First-principles data

We ran r²SCAN+rVV10 on neutral antisite Ge on the Si sublattice (site 2 of 3) in ordered Si0.75Ge0.25O2 (P1) (24-atom supercell) and found that its calculated largest eigenvalue gap in the neighborhood of the Fermi level is 5.360 eV and its calculated gap between the highest occupied and lowest unoccupied levels is 5.360 eV. We ran r²SCAN+D4 on the LaHg2(11-20) surface (P6/mmm) (7.5 Å thin film) and found that its vacuum work function is 3.8 eV.